Calculated properties

Calculations on a surface Hf atom (bonded to 5 O and F, and to O of the adsorbate; 3.9 Å below the adsorbate-free surface's top heavy atom; one of 2 alike) beside adsorbed atomic O on a-HfO2 with F coverage of 6.7 nm⁻² (adsorption density 0.84 nm⁻²) with PBEsol ΔSCF on r²SCAN+rVV10 geometries (remark: its lab check passed, but had no case like this; one small patch, and a learned potential made the glass; the surface is metastable, as it has a lower form; a bond of the surface opens; less sure for a transition metal in a compound) yield a Hf 4f7/2 binding energy shift relative to the substrate peak of 0.45 eV.

Calculations on a Hf atom (bonded to 4 O, and to Ru of the surface) of intact adsorbed Hf(OiPr)4 on bare Ru(0001) (coverage 0.63 per nm²) with r²SCAN ΔSCF on r²SCAN+rVV10 geometries (remark: not checked against measurements; less sure for a transition metal in a compound) yield a core-level Hf 4f7/2 binding-energy shift (relative to Hf bonded to 4 O in gaseous Hf(OiPr)4, after adding the adsorbate-free surface's work function) of -1.04 eV, an initial-state part of the Hf 4f7/2 shift (relative to Hf bonded to 4 O in gaseous Hf(OiPr)4, after adding the adsorbate-free surface's work function) of 1.55 eV and a final-state (screening) part of the Hf 4f7/2 shift (relative to Hf bonded to 4 O in gaseous Hf(OiPr)4, after adding the adsorbate-free surface's work function) of -2.59 eV.